Simulation summary

| Crystal | Space group | System | Method | Remark | Result |
|---|---|---|---|---|---|
| orthorhombic AlLa3O6 | Cmc21, No. 36 | point defect V(O), site 8b, x/a = 0.16, y/b = 0.01, z/c = 0.27 | HSE06 | - | transition level above valence band (-1/-2) 5.53 eV; transition level below conduction band (-1/-2) 0.27 eV |
| polar orthorhombic ZrO2 | - | point defect B(O), 4a site at (0.23, 0.96, 0.75) | DD-RSH-CAM | - | transition level above valence band (+3/+1) 4.65 eV; transition level below conduction band (+3/+1) 1.79 eV |
| monoclinic Ca4SrP8 | C2/m, No. 12 | point defect Se(P), 8j, frac. coords. 0.22 0.35 0.73 | HSE06 | - | transition level above valence band (+1/0) 1.38 eV; transition level below conduction band (+1/0) 0.49 eV; transition level above valence band (0/-1) 1.43 eV; transition level below conduction band (0/-1) 0.44 eV |
| monoclinic ZrHfO4 | Pc, No. 7 | F(O)-Si(Hf) pair, long-range-ordered alloy | r2SCAN | some electrons of F_O–Si_Hf(-2) may be the host's own | transition level above valence band (-1/-2) 4.20 eV |
| wurtzite GaN | P63mc, No. 186 | C(Ga)-F(N) pair | HSE06 | the host may rearrange around C_Ga–F_N(-1); at or just beyond a band edge in HSE06 | transition level above valence band (0/-1) 3.23 eV; transition level below conduction band (0/-1) -0.03 eV |
| tetragonal ZnCs3H5 | I4/mcm, No. 140 | point defect In(Zn) | HSE06 | further charges may be stable | transition level above valence band (+1/-1) 2.76 eV; transition level below conduction band (+1/-1) 0.94 eV |
| monoclinic Sr2CN2Cl2 | C2/m, No. 12 | point defect La(Sr) | HSE06 | - | transition level above valence band (+1/-1) 4.46 eV; transition level below conduction band (+1/-1) 1.00 eV |
| sinoite (Si2N2O) | - | H(i)-H(i) pair | r2SCAN | the host may rearrange around H_i–H_i(-2) | transition level above valence band (0/-2) 4.84 eV |
| MgGeSb2 | I-42d | As on Ge's site | r²SCAN+rVV10 with HSE06 band edges | - | transition level above valence band (+1/0) 0.54 eV; transition level below conduction band (+1/0) 0.46 eV; transition level above valence band (0/-1) 0.86 eV; transition level below conduction band (0/-1) 0.14 eV |
| GaTeCl | Pnnm | N on Te's site | HSE06 | further charges may be stable | transition level above valence band (0/-1) 0.53 eV; transition level below conduction band (0/-1) 2.50 eV |
| tetragonal SnSrO3 | - | point defect V(Sr) | r²SCAN with HSE06 band edges | - | transition level above valence band (-1/-2) 1.28 eV; transition level below conduction band (-1/-2) 2.20 eV |
| beta-Si3N4 | - | point defect O(i) | PBE0 | the host may rearrange around O_i(-2) | transition level above valence band (0/-2) 2.86 eV |
| triclinic Nb3Sc11O24 | P1, No. 1 | point defect H(i) | DD-RSH-CAM | - | transition level above valence band (+1/0) 4.42 eV; transition level below conduction band (+1/0) 1.39 eV; transition level above valence band (0/-1) 4.69 eV; transition level below conduction band (0/-1) 1.12 eV |
| monoclinic C4H4CaO6 | C2/c, No. 15 | point defect V(Ca) | HSE06 | further charges may be stable | transition level above valence band (0/-2) 3.03 eV; transition level below conduction band (0/-2) 3.28 eV |
| monoclinic AlGaTe3 | Cc, No. 9 | point defect V(Te), 4a site at (0.4, 0.08, 0.65) | r²SCAN+rVV10 with HSE06 band edges | further charges may be stable | transition level above valence band (0/-1) 1.36 eV; transition level below conduction band (0/-1) 0.04 eV |
| Ca3SeS2 | P-3m1 | S vacancy | r²SCAN with HSE06 band edges | further charges may be stable | transition level above valence band (+2/+1) 1.35 eV; transition level below conduction band (+2/+1) 1.76 eV; transition level above valence band (+1/0) 2.45 eV; transition level below conduction band (+1/0) 0.66 eV |